Computed values

Calculations on Pb substituting for Zn (PbZn) in zinc selenide (total spin moment of 1 μB in the +1 charge state and 0 μB in the 0 charge state) with r2SCAN meta-GGA (remark: such energies were too low in their lab check) yield a vertical emission energy for radiative electron capture at charge state +1 of 1.02 eV, a vertical photoionization energy for electron emission from charge state 0 of 1.57 eV, a vertical optical emission energy, defect to valence band, charge 0 before capture of 0.31 eV and a vertical photoionisation energy for hole release from charge state +1 of 0.85 eV.

Calculations on interstitial W at the perfect screw dislocation in Si (space group Fd-3m) (Burgers vector 1/2⟨110⟩, line along ⟨110⟩, core structure: glide set, reconstructed with a double period, one defect per 15.4 Å of line) with dielectric-dependent r2SCAN hybrid on r2SCAN geometries (remark: the same calculation in r2SCAN missed its lab check) yield a binding energy to the dislocation in charge state 0 (positive = attractive) of 0.95 eV.

Calculations on Pt on Hf's site in amorphous Hf41Si11N48 (mean over sites) with r2SCAN meta-GGA (remark: not checked against measurements; a learned potential made the glass) yield a substitution energy relative to bulk Pt and bulk Hf of 2.71 eV.

Calculations on the gas-phase insertion TiCpCl3 + SiF2 → Ti(SiClF2)CpCl2 with transition-state theory with Eckart tunneling on PBE0-D3(BJ)//ωB97X-D3(BJ) (remark: the same calculation in ωB97M-V missed its lab check on rates; overstated, as the saddle lies below the reactants; may be far slower at low pressure) yield a log10 of the bimolecular rate constant in cm³/(molecule·s) at 100 °C (high-pressure limit) of -14.8, a log10 of the bimolecular rate constant in cm³/(molecule·s) at 200 °C (high-pressure limit) of -15.0, a log10 of the bimolecular rate constant in cm³/(molecule·s) at 300 °C (high-pressure limit) of -15.1 and a log10 of the bimolecular rate constant in cm³/(molecule·s) at 400 °C (high-pressure limit) of -15.1.

With rev-vdW-DF2//r2SCAN+rVV10, we obtain for the reaction Al* + F* + H2O(g) → Al(OH)* + HF(g) at the added Al atom (originally bonded to 5 F) on α-AlF3(01-12) with one added AlF3 unit (1.92 nm² cell) (remark: not checked against measurements) a reaction energy of the ligand's uptake of 0.06 eV.

Calculations on an O atom (bonded to 4 In; 2.94 Å from the defect) at an O vacancy holding one H (charge +1; as H on metal; the missing O was bonded to 4 In; nearest metals In at 1.9 Å, In at 2.4 Å, In at 2.4 Å, In at 2.8 Å and Zn at 3.5 Å) in amorphous indium-zinc oxide (2:1 In:Zn) with r2SCAN meta-GGA (remark: such values missed their lab check; a learned potential made the glass) yield a ¹⁷O C_Q of 2.55 MHz and a η (EFG) of 0.46.

Calculations on the reaction NiHCl* + H* → NiCl* + H2* on Al-terminated Ni2Al3(10-11) with rev-vdW-DF2 (remark: this method missed its lab check; the saddle is only one stage's, and another may be higher; DFT didn't follow the whole path) yield a ΔE‡ from the separately adsorbed reactants of 0.81 eV.

Calculations on Sb substituting for Y (SbY) in bixbyite yttria (Y site in a shell of 6 O, mean radius 2.28 Å, charge states -1 and -2 with net moments of 1 μB and 0 μB respectively) with HISS (remark: one charge is never the lowest (negative U); the host also self-traps holes; such values missed their lab check) yield a luminescence band width at 0 K for capture of a hole by the defect with charge -2 of 0.47 eV.

With r2SCAN+rVV10, we obtain for the ligand transfer F* + Al(CH3)3 → CH3* + AlF(CH3)2, which hands CH3 to a top La atom (originally bonded to 9 F; already with 2 CH3 in place of as many F) on LaF3(0001) facet (1.33 nm² supercell) (remark: the ligand ends on another atom) a reaction ZPE change, ΔZPE_rxn (separated products minus separated reactants) of -0.01 eV.

With PBEsol on r2SCAN geometries, we obtain for vacancy-mediated migration of Cu in cubic rhodium aluminide (space group Pm-3m, cubic) (substituting for Al, as a complex with a vacant Al site) (remark: the same calculation in r2SCAN missed its lab check) an activation energy for diffusion with a frozen-in vacancy concentration of 2.53 eV.

With optB88-vdW//rev-vdW-DF2, we obtain for the reaction MoO2I2* → MoOI2* + O* on Mo(110) precovered with 3.6 C2H5 per nm² (1.12 nm² cell) (remark: the same calculation in rev-vdW-DF2 missed its lab check on clean surfaces' barriers; the layer rearranges into a higher form than its reference, and a lower one may exist) an energy barrier for the surface reaction from the adsorbed initial state of 0.67 eV, an apparent activation barrier, referenced to the gas-phase reactant of -4.60 eV and a transition-state destabilisation relative to the clean surface, both energies referenced to the gas (positive = less stable) of 1.15 eV.

With rev-vdW-DF2, we obtain for Ru(EtCp) adsorbed on Al/Ru-terminated RuAl(110) (remark: this method missed its lab check) a formation energy relative to Ru(s), CH4(g) and H2(g) of 5.79 eV.